Calculated properties

At the vdW-DF3-opt1 level, V₈Au₂AlSiB₄ in Imm2 (remark: doubtful: it includes the strain energy of another functional's geometry) shows an enthalpy of mixing ΔH_mix from the P6̄m2 end members V₄AuAlB₂ and V₄AuSiB₂ of -3.523 meV atom⁻¹.